First-principles data

Q: What does HSE06 give for indium substituting for hafnium near the interface of amorphous HfO$_2$ on amorphous InGaZnO$_4$ (a-HfO$_2$ side, 2.1 Å from interface 1, site with 7 O nearest neighbors) (remark: one site in one model; a metastable level; involves a charge at which the stack's own anions bond to each other; this method missed its lab check)?
A: The transition level above valence band of amorphous InGaZnO4 (+1/0) is 1.99 eV, the transition level below conduction band of amorphous InGaZnO4 (+1/0) is 0.64 eV, the transition level above valence band of amorphous HfO2 (+1/0) is 1.67 eV and the transition level below conduction band of amorphous HfO2 (+1/0) is 3.89 eV.

Q: What does r²SCAN give for an ordered alloy formed by replacing 1 out of every 16 Mo atoms with Y in Mo [Im$\bar{3}$m, no. 229] (neutral Mo$_{15}$Y supercell, space group Pm-3m, uniaxial tension along [100], transverse stresses relaxed)?
A: The distance between the Mo-Mo neighbours that the load stretches most (at 12.5% tensile strain) is 3.796 Å, the distance between the Mo-Mo neighbours that the load stretches most (at 15% tensile strain) is 3.936 Å and the distance between the Mo-Mo neighbours that the load stretches most (at 17.5% tensile strain) is 4.074 Å.

Task: estimate the HSE06 result for a Gd$_{\mathrm{Al}}$ center in InAl$_3$P$_4$ [P$\bar{4}$3m, no. 215] (alloy with ordered site occupancies).
Answer: distance from the Gd atom to its nearest neighbour, P (charge 0) 2.69 Å and displacement of the Gd atom from the lattice site (charge 0) 0.03 Å

Q: What does r²SCAN give for an O atom (bonded to 2 In and 1 Ga at 1.84 to 2.18 Å) in amorphous In-Ga oxide (In:Ga = 1:5) (defect-free, quenched sample 4) (remark: such values missed their lab check; a learned potential made the glass)?
A: The quadrupole coupling C_Q of ¹⁷O is 5.71 MHz and the field-gradient asymmetry η is 0.28.

Task: estimate the ωB97M-V//ωB97X-D3(BJ) result for gaseous Pt(NH2)3F3 (remark: spin-contaminated).
Answer: ground-state spin multiplicity 1

Task: estimate the PBEsol on r2SCAN geometries result for vacancy-assisted Zr migration in Ni$_2$Si [Pnma, no. 62] (substitutional on the Ni site, paired with a Ni vacancy, b < a < c setting) (remark: not checked against measurements; an upper bound; activation energies built on it missed their lab check).
Answer: migration barrier (along [100]) 1.85 eV, upper bound on the migration barrier (within the (001) plane) 1.99 eV, upper bound on the migration barrier (in all three dimensions) 2.18 eV and top of the highest hop in which the guest moves (above the lowest guest-vacancy pair) 1.66 eV

Q: What does DD-RSH-CAM give for Ru on Al's site in Al4Sb3As [P-43m] (an ordered alloy)?
A: The emission width at 300 K (hole capture at charge -1) is 0.22 eV.

Task: estimate the RPBE//r2SCAN+rVV10 result for the reaction N(surface) + 3 HF(g) → 3 F(surface) + NH3(g) on initially bare (10$\bar{1}$0) surface of AlN after replacing 4.3 N per nm² with 3 F each (cell area 0.93 nm²) (remark: not checked against measurements; a rebuilt layer, which a real surface needn't reach).
Answer: mean reaction energy (from 3.2 per nm² up to this coverage) -3.72 eV

Q: What does r²SCAN give for the (Be$_{\mathrm{Si}}$ + F$_{\mathrm{i}}$) complex in 4H-SiC [P6$_3$mc, no. 186] (4H polytype, charge 0, Cs symmetry, atom: the defect's F, with 1 C and 1 Be as neighbours)?
A: The bond angle C-F-Be is 129 degrees.

Task: estimate the r2SCAN+rVV10 + harmonic transition-state theory on rescaled r2SCAN geometries and vibrations result for interstitial Cl (Cl$_{\mathrm{i}}$) diffusion in IrSi [Pnma, no. 62] (in the direction of most rapid transport, [010]) (remark: not checked against measurements; the small cell strains the interstitial, raising its energy; the small cell strains the saddle, raising its energy; most of the impurity would be trapped at vacancies, so a measured diffusivity would be lower).
Answer: log10 of the diffusivity in m²/s (100 °C) -21.0, log10 of the diffusivity in m²/s (400 °C) -14.8, log10 of the diffusivity in m²/s (800 °C) -11.9, activation energy of diffusion (Arrhenius slope at 400 °C) 1.03 eV and log10 of the diffusion prefactor D0 in m²/s (400 °C) -7.1

Q: What does harmonic transition-state theory on r2SCAN+rVV10//rev-vdW-DF2 give for bond scission in RuCl2(CO)3* yielding RuCl(CO)3* + Cl* on Al-terminated RuAl(100) after adsorption of an additional 14.9 Al atoms nm⁻² (supercell area of 1.07 nm²) (remark: the same calculation in rev-vdW-DF2 missed its lab check on clean surfaces' barriers; the layer is metastable; a lower path, on which other bonds change too, may exist; may be too fast, as any rise to the separated fragments isn't counted)?
A: The log10 of the reaction probability per collision from the gas (300 °C) is 0.0.

Q: What does PBEsol give for a single Mg atom adsorbed on Ta(110) (remark: the same calculation in r2SCAN+rVV10 missed its lab check on barriers)?
A: The hopping diffusion barrier in the easiest direction is 0.116 eV.

Task: estimate the r²SCAN result for an O atom (bonded to 2 In, 1 Ga and 1 Zn; 3.27 Å from the defect) at an O vacancy holding one H (charge +1; as H on metal; the missing O was bonded to 1 In, 1 Ga and 1 Zn; nearest metals Zn at 1.8 Å, In at 2.0 Å, Ga at 2.5 Å, Ga at 3.3 Å and In at 3.7 Å) in non-crystalline InGaZnO$_4$ formed by cooling at 3 kelvin per picosecond (remark: such values missed their lab check; a learned potential made the glass).
Answer: quadrupole coupling C_Q of ¹⁷O 1.34 MHz and field-gradient asymmetry η 0.81

Q: What does RPBE on rescaled PBEsol geometries give for the solute Pd on the (111) surface of Cu [Fm-3m] (unreconstructed, with the A step (close-packed, with a square microfacet), on the vicinal (557) surface with terraces 12.4 Å wide, one Pd per 7.6 Å of step) (remark: the same calculation in r2SCAN+rVV10 missed its lab check; the binding is too near zero to tell its sign)?
A: The binding energy to the step (from its best terrace site to its best step site, positive if it gathers at steps) is 0.03 eV, the change in the step energy per length (on moving the Pd from the terrace to the step) is -3 meV/Å, the log10 of the ratio of its best step site's occupancy to its best terrace site's (dilute Boltzmann estimate at 25 °C) is 0.5, the log10 of the ratio of its best step site's occupancy to its best terrace site's (dilute Boltzmann estimate at 200 °C) is 0.3 and the log10 of the ratio of its best step site's occupancy to its best terrace site's (dilute Boltzmann estimate at 400 °C) is 0.2.

Q: What does r²SCAN give for a Ga atom (bonded to 4 O at 1.83 to 1.90 Å) in amorphous Ga-Zn oxide (Ga:Zn = 2:1) (defect-free, quenched sample 4) (remark: such values missed their lab check; a learned potential made the glass)?
A: The quadrupole coupling C_Q of ⁷¹Ga is 19.2 MHz and the field-gradient asymmetry η is 0.34.

Q: What does r²SCAN give for an O atom (bonded to 1 In and 3 Zn; 2.98 Å from the defect) at an O vacancy holding one H (charge -1; as H on metal; the missing O was bonded to 2 In and 1 Zn; nearest metals In at 1.4 Å, In at 2.0 Å, Zn at 3.1 Å, Zn at 3.2 Å and In at 3.7 Å) in amorphous ternary oxide containing indium and zinc in a mole ratio of 2 to 1 (remark: such values missed their lab check; a learned potential made the glass; metals trap two of the electrons, and in HSE06 such forms are almost never as stable as charge +1; includes a lasting rearrangement of the glass)?
A: The quadrupole coupling C_Q of ¹⁷O is -3.25 MHz and the field-gradient asymmetry η is 0.47.

Q: What does r2SCAN on HSE06 geometries give for Fe on Hf's site in HfSiO4 [I41/amd] (charge 0, spin 3, about C1 symmetry, nucleus: O with 1 Si at 1.63 Å, 1 Fe at 1.99 Å and 1 Hf at 2.23 Å, 1.99 Å from the atom with the most spin, mean of 2 alike) (remark: the ground state is unsure; in a test radical the isotropic part was over 25% off the all-electron value)?
A: The isotropic ¹⁷O hyperfine coupling a is -13.9 MHz and the axial ¹⁷O hyperfine coupling b (A∥ = a + 2b) is -1.86 MHz.

Q: What does r²SCAN give for a Zn atom (bonded to 4 O; 3.48 Å from the defect) at interstitial H (charge -1; as H on metal; nearest metals Zn at 1.7 Å, In at 1.9 Å, Zn at 2.2 Å, Zn at 3.3 Å and Zn at 3.3 Å) in amorphous phase of In-Ga-Zn-O with 5:1:6 cation stoichiometry (remark: such values missed their lab check; a learned potential made the glass; usually not the lowest form at this charge)?
A: The quadrupole coupling C_Q of ⁶⁷Zn is 21.5 MHz and the field-gradient asymmetry η is 0.34.

Task: estimate the PBEsol result for Zn randomly substituted for Ir in Ir [Fm$\bar{3}$m, no. 225] (defect-to-lattice-site ratio 12.0:100).
Answer: typical distance from Zn to the nearest Zn 2.70 Å, typical distance from Zn to the nearest Ir 2.69 Å and typical distance from Ir to the nearest Ir 2.68 Å

Task: estimate the PBEsol + non-self-consistent spin-orbit coupling on rescaled r2SCAN geometries result for a freestanding 0.39 nm thick membrane with (001) surface orientation, made of W$_2$N [I4$_1$/amd, no. 141] (6 atomic layers, W planes terminating both faces, slab boundary 0.14 Å above the next N layer, 300 K, current along the in-plane ⟨100⟩ axis of lower conductance) (remark: not checked against measurements).
Answer: ballistic conductance per width 1.76 G₀/nm, ballistic conductance per cross-sectional area 0.348 ×10¹⁵ S/m², ratio to the bulk's ballistic conductance per area 0.391 and ratio to the bulk's conductivity (at the same constant relaxation time) 0.210

Task: estimate the HSE06 on r2SCAN geometries result for an In atom (bonded to 5 O; 3.96 Å from the defect) at an O vacancy (charge 0; the missing O was bonded to 3 In and 1 Zn; nearest metals In at 2.1 Å, Zn at 2.1 Å, In at 2.1 Å, In at 2.4 Å and In at 3.8 Å) in amorphous ternary oxide containing indium and zinc in a mole ratio of 5 to 1 (remark: such values missed their lab check, which had only other elements; a learned potential made the glass; it may ionize in a larger cell).
Answer: quadrupole coupling C_Q of ¹¹⁵In -217 MHz

Task: estimate the PBEsol ΔSCF on r2SCAN+rVV10 geometries result for a C atom (in C3H9Si; bonded to 3 H and Si, and to Ti of the surface) of reacted SiMe3(OMe) (split into C3H9Si (on Si and Ti) and CH3O (on Ti)) on bare C54-phase TiSi$_2$(001) (0.64 nm⁻² coverage) (remark: not checked against measurements; the thin slab distorts; the surface is metastable, as it has a lower form; other products may be lower).
Answer: core-level C 1s binding-energy shift (relative to C bonded to 3 H and Si in gaseous SiMe3(OMe), after adding the adsorbate-free surface's work function) -1.52 eV

Task: estimate the r2SCAN with HSE06 band edges result for a Cl$_{\mathrm{i}}$ center in MgZn$_7$Se$_8$ [F$\bar{4}$3m, no. 216] (ordered compound, μ$_i$ set to the pure elements) (remark: a lower state may be missing; not checked against measurements).
Answer: formation energy with Fermi level in mid gap 1.29 eV and most stable charge with Fermi level in mid gap 1 e

Q: What does PBEsol at r2SCAN's lattice give for B on Ge's site next to a vacancy of Si in zinc-blende SiGe [F-43m] (an ordered alloy, charge +1, C3v symmetry, local vibrational mode: the 2nd highest of 4, mostly of atoms other than the defect's B, degenerate, in a phonon gap) (remark: its lab check passed, but had no case like this)?
A: The harmonic wavenumber (64-site cell, one k-point) is 322 cm-1.